DFT results

Task: estimate the HSE06 result for MnNi₅Ga₆ (Immm) (+1% biaxial strain in the (001) plane) (remark: not the ground state; doubtful: it relaxed to a cell whose proportions differ from the given one's by over 8%).
Answer: near-Fermi-level density of states (DOS, window half-width ≈ 0.4 eV) 0.266 states/eV per atom, spin polarisation in the vicinity of the Fermi level -8.18 %, maximum local spin moment 4.121 μB, E_strain 1.574 meV/atom and half-trace of the in-plane stress tensor (compression negative) 1.831 GPa

Task: estimate the PBEsol result for BaSrScBiO6 (R3).
Answer: effective mass of electrons 0.60 m_0

Task: estimate the PBEsol result for CaPb₂Te₃ (Immm) (+1% uniaxial strain along [010]).
Answer: volume 33.1 Å³ per atom

Task: estimate the PBEsol result for HgIn4Sb4Te (R3m).
Answer: ΔE_f -0.09 eV per atom